{"compound": "BaCuGa2", "space_group": "R-3m", "method": "PBEsol", "lowest q = 0 optical phonon frequency ν_opt (minus sign if imaginary) [cm⁻¹]": 76.98, "phonon contribution to the basal-plane electrical resistivity at 300 K [μΩ-cm]": 27.34, "c-axis electron-phonon resistivity at 300 K [μΩ-cm]": 66.26, "electron-phonon mass enhancement parameter λ": 0.808, "electron mean free path at 300 K [nm]": 4.649}
{"compound": "B3PAsSb", "space_group": "P3m1", "system": "at 2 GPa", "method": "r2SCAN", "lowest q = 0 optical phonon frequency ν_opt (minus sign if imaginary) [cm⁻¹]": 107.5, "direction-averaged lattice contribution to the thermal conductivity at 300 K [W m-1 K-1]": 200.7, "κL perpendicular to c at 300 K [W m-1 K-1]": 245.9, "lattice thermal conductivity in the c direction at 300 K [W m-1 K-1]": 110.4, "isotropic average of the lattice thermal conductivity tensor at 300 K in the absence of isotopic disorder [W m-1 K-1]": 235.5}
{"compound": "Hf2SeS", "space_group": "Imma", "method": "r2SCAN", "lowest q = 0 optical phonon frequency ν_opt (minus sign if imaginary) [cm⁻¹]": -61.77}
{"compound": "Mg₂TaAlB₈", "space_group": "P6/mmm", "method": "PBEsol", "lowest q = 0 optical phonon frequency ν_opt (minus sign if imaginary) [cm⁻¹]": 87.15, "phonon contribution to the basal-plane electrical resistivity at 300 K [μΩ-cm]": 7.648, "c-axis electron-phonon resistivity at 300 K [μΩ-cm]": 29.63, "electron-phonon mass enhancement parameter λ": 0.385, "electron mean free path at 300 K [nm]": 18.69}
{"compound": "Cs2Pt", "space_group": "Fm-3m", "method": "r2SCAN", "lowest q = 0 optical phonon frequency ν_opt (minus sign if imaginary) [cm⁻¹]": 54.48, "direction-averaged lattice contribution to the thermal conductivity at 300 K [W m-1 K-1]": 0.879, "isotropic average of the lattice thermal conductivity tensor at 300 K in the absence of isotopic disorder [W m-1 K-1]": 0.879}
{"compound": "ScNbMoGa", "space_group": "P4mm", "system": "biaxially strained by +1% in the (110) plane, cell otherwise fixed", "method": "HSE06", "lowest q = 0 optical phonon frequency ν_opt (minus sign if imaginary) [cm⁻¹]": 87.67}
{"compound": "HfTi₄Se₁₀", "space_group": "P3̄m1", "method": "rVV10", "lowest q = 0 optical phonon frequency ν_opt (minus sign if imaginary) [cm⁻¹]": 14.98}
{"compound": "SrCaZr₂N₄", "space_group": "P4mm", "method": "PBEsol", "lowest q = 0 optical phonon frequency ν_opt (minus sign if imaginary) [cm⁻¹]": -91.54}
{"compound": "LaSc4", "space_group": "I4/mmm", "system": "+1.2% uniaxial strain along [001]", "method": "SevenNet-l3i5 (machine-learned potential)", "lowest q = 0 optical phonon frequency ν_opt (minus sign if imaginary) [cm⁻¹]": 59.83}
{"compound": "Ga5AlP3As3", "space_group": "P3m1", "method": "PET-MAD-S 1.6 (machine-learned potential)", "lowest q = 0 optical phonon frequency ν_opt (minus sign if imaginary) [cm⁻¹]": 43.35, "direction-averaged lattice contribution to the thermal conductivity at 300 K [W m-1 K-1]": 25.52, "κL perpendicular to c at 300 K [W m-1 K-1]": 30.28, "lattice thermal conductivity in the c direction at 300 K [W m-1 K-1]": 15.99, "isotropic average of the lattice thermal conductivity tensor at 300 K in the absence of isotopic disorder [W m-1 K-1]": 26.03}
{"compound": "Sr₂Au₂ZnSi₅", "space_group": "Amm2", "system": "under uniaxial strain of -1% in the [100] direction", "method": "PBEsol", "lowest q = 0 optical phonon frequency ν_opt (minus sign if imaginary) [cm⁻¹]": 67.94}
{"compound": "La₂Mn₂O₃Te₂", "space_group": "I4/mmm", "system": "(100) in-plane biaxial strain of -1.6%", "method": "HSE06", "lowest q = 0 optical phonon frequency ν_opt (minus sign if imaginary) [cm⁻¹]": 64.70}
{"compound": "CaSn₂", "space_group": "P3̄m1", "system": "uniaxially strained by +4.5% along [112̄0], zero transverse strain", "method": "LDA", "lowest q = 0 optical phonon frequency ν_opt (minus sign if imaginary) [cm⁻¹]": 118.0}
{"compound": "Sn₂SeS₃", "space_group": "R3̄m", "system": "(0001) in-plane biaxial strain of -2.4%", "method": "r2SCAN", "lowest q = 0 optical phonon frequency ν_opt (minus sign if imaginary) [cm⁻¹]": 58.15}
{"compound": "Hf₂SnSiO₈", "space_group": "Cmm2", "system": "fixed Hf₂SnTiO₈ cell", "method": "r2SCAN", "lowest q = 0 optical phonon frequency ν_opt (minus sign if imaginary) [cm⁻¹]": 93.25}
{"compound": "MgBe₂ZnS₄", "space_group": "P4̄2m", "system": "biaxially strained by +2% in the (001) plane, cell otherwise fixed", "method": "SOGGA", "lowest q = 0 optical phonon frequency ν_opt (minus sign if imaginary) [cm⁻¹]": 110.8}
{"compound": "CsNa2RhCl6", "space_group": "R-3", "system": "on the lattice of CsAg2RhCl6", "method": "r2SCAN", "lowest q = 0 optical phonon frequency ν_opt (minus sign if imaginary) [cm⁻¹]": 41.50, "average ε∞": 2.642, "zero-frequency electronic refractive index (directional average)": 1.625, "birefringence (ne − no)": -0.080}
{"compound": "Sc2TaNbGe2", "space_group": "P-4m2", "method": "HSE06", "lowest q = 0 optical phonon frequency ν_opt (minus sign if imaginary) [cm⁻¹]": 120.1}
{"compound": "V2In", "space_group": "I4/mmm", "method": "HSE06", "lowest q = 0 optical phonon frequency ν_opt (minus sign if imaginary) [cm⁻¹]": 164.6}
{"compound": "SiGe", "space_group": "P6̄m2", "method": "PET-OMat-S (machine-learned potential)", "lowest q = 0 optical phonon frequency ν_opt (minus sign if imaginary) [cm⁻¹]": 66.73}
{"compound": "Nb₃B₄", "space_group": "Immm", "system": "(100) in-plane biaxial strain of -2.4%", "method": "r2SCAN", "lowest q = 0 optical phonon frequency ν_opt (minus sign if imaginary) [cm⁻¹]": 199.8}
{"compound": "Rh₂In₂Sn", "space_group": "P3̄m1", "system": "biaxially strained by +3% in the (0001) plane, cell otherwise fixed", "method": "r2SCAN", "lowest q = 0 optical phonon frequency ν_opt (minus sign if imaginary) [cm⁻¹]": 89.16}
{"compound": "SrAu₂", "space_group": "Fd3̄m", "method": "PET-MAD-S 1.6 (machine-learned potential)", "lowest q = 0 optical phonon frequency ν_opt (minus sign if imaginary) [cm⁻¹]": 55.12}
{"compound": "CaZnSn", "space_group": "P6₃mc", "method": "PBEsol", "lowest q = 0 optical phonon frequency ν_opt (minus sign if imaginary) [cm⁻¹]": 89.72}